crystal; space group; method; remark; conduction-band effective mass [m_e]
GePb2Te3; P-3m1; PBEsol; doubtful; 0.11
Y3CuS6; P-1; r2SCAN+D3(BJ)-ATM; doubtful: the gap is so narrow that the bands may be inverted; 1.07
Fr2K4I4BrCl; No. 8; rSCAN; -; 0.37
CuAlTe2; Pm; LDA; doubtful; 0.31
AgScSiSe4; No. 82; r²SCAN; -; 0.79
TiMn2O6; No. 162; r²SCAN; not the ground state; 0.89
AlGa2PAs2; No. 119; BLYP; -; 0.08
RbKCd2Sb2; P-3m1; r²SCAN; -; 0.04
NaAlMo2O8; P-3m1; r²SCAN; -; 2.73
Ba6ZrTe3Se5; Fmm2; HSE06; -; 0.64
Ba2SnF6; No. 71; WC; -; 0.98
Rb5KSOTe; No. 99; r2SCAN+D3(BJ)-ATM; -; 0.50